Computed values

Within r2SCAN meta-GGA, Ge2Sb2S5 in P-3m1 is found to have a bulk modulus B of 21 GPa. celestine (SrSO4) in Pnma was studied in HSE06 hybrid DFT, where its calculated minimum vertical gap between the valence and conduction bands equals 8.16 eV. Within G₀W₀@r2SCAN (with r2SCAN's spin-orbit coupling added), LaBi3Te6 in R3m is found to have a calculated direct bandgap E_g,dir (G0W0 with SOC) of 0.28 eV and a calculated energy of the minimum direct gap above E_g in G₀W₀ with SO coupling of 0.00 eV. Within r2SCAN meta-GGA, CaBi2Ta2O9 in Cmc21 is found to have a depth of the in-gap state of the self-trapped hole of 1.31 eV and a self-trapping energy E_ST of a hole of 0.519 eV. Fe2P-type Pd2Ge was studied in revTPSS, where its calculated band gap E_g equals 0.00 eV. Within r2SCAN+rVV10, MgNi2Sb in Fm-3m is found to have a shear modulus G of 49 GPa and a Young's modulus E of 131 GPa. Nd3MnBi5 in P6_3/mcm was studied in r2SCAN+rVV10, where its shear modulus G equals 18 GPa and its Young's modulus E equals 50 GPa. the YAlC(011) surface in Cmcm was studied in r2SCAN meta-GGA, where its workfunction equals 3.10 eV. Within r2SCAN meta-GGA, Sr2CaF6 in Immm is found to have a shear modulus G of 37 GPa and a Young's modulus E of 96 GPa. Within r2SCAN meta-GGA, SrMg in Pm-3m (no spin) is found to have a mass density of 2.51 g/cm³, an atomization energy per atom of 1.80 eV per atom and an electronic density of states at the Fermi level N(E_F) of 0.886 per eV per atom. Within r2SCAN meta-GGA, Sc5Pt2Bi in I4/mcm is found to have a formation energy from the elements of -0.96 eV per atom. Within r2SCAN meta-GGA, Sr2PtGa3 in P-6m2 is found to have a cell volume per atom of 25.1 Å³ per atom.